Simulation summary

W5Mo3 (space group R32), (10-10) surface, 4.1 Å film | DFT (PBEsol) | electronic DOS in a window of about ±0.2 eV centered on the Fermi energy: 1.053 states/eV per atom
Cu5Pd6V(010) surface (space group Cmmm, No. 65), 5.8 Å film | optPBE-vdW | electronic DOS in a window of about ±0.2 eV centered on the Fermi energy: 0.631 states/eV per atom
MoV(100) surface (space group P4/nmm, No. 129), 12.2 Å film | r2SCAN+D3(BJ)+SOC (remark: doubtful: the cells may differ in a second way, such as a distortion that only some of them made, so their differences needn't come from the stated change) | electronic DOS in a window of about ±0.2 eV centered on the Fermi energy: 0.894 states/eV per atom
Al4Cr, (101)-oriented film, about 12 Å thick ({215} on the underlying tetragonal axes), with Ga for the outermost Al | HSEsol | electronic DOS in a window of about ±0.2 eV centered on the Fermi energy: 0.368 states/eV per atom | near-EF spin polarization: -25.22 % | maximum local spin moment: 3.502 Bohr magnetons
InCu2Mg(110) surface (space group Fm-3m, No. 225), 6.6 Å film | r2SCAN meta-GGA (remark: doubtful) | electronic DOS in a window of about ±0.2 eV centered on the Fermi energy: 0.398 states/eV per atom
Ga2MoNb2 (space group P4/mbm, No. 127) | r2SCAN meta-GGA | electronic DOS in a window of about ±0.2 eV centered on the Fermi energy: 0.329 states/eV per atom
AlRu3Ti2(110) surface (space group P4/mmm, No. 123), 8.6 Å film | N12 | electronic DOS in a window of about ±0.2 eV centered on the Fermi energy: 0.731 states/eV per atom
InMgSrBa(110) surface (space group F-43m, No. 216), 8.8 Å film | EV93 (remark: doubtful) | electronic DOS in a window of about ±0.2 eV centered on the Fermi energy: 0.972 states/eV per atom